First-principles data

We ran r²SCAN+rVV10 on the ligand transfer F* + AlCl(CH3)2 → CH3* + AlFCl(CH3), which hands CH3 to a top Ti atom (originally bonded to 4 O and 2 F) on fluorinated anatase TiO2(101), with 10.3 F per nm² (1.16 nm² cell) (remark: not checked against measurements; its electronic state is in doubt; the path was followed in a higher electronic state) and found that its adsorption energy before reaction (negative if bound) is -0.81 eV.